Task: estimate the LAK on r2SCAN geometries result for a Zn atom (bonded to 5 O; 3.42 Å from the defect) at an O vacancy (charge 0; the missing O was bonded to 1 In and 2 Zn; nearest metals Zn at 1.9 Å, In at 1.9 Å, Zn at 2.3 Å, Ga at 2.8 Å and Ga at 3.0 Å) in a-InGaZnO4 (remark: such values missed their lab check; a learned potential made the glass; the sign means little, as η is near 1).
Answer: quadrupole coupling C_Q of ⁶⁷Zn 24.8 MHz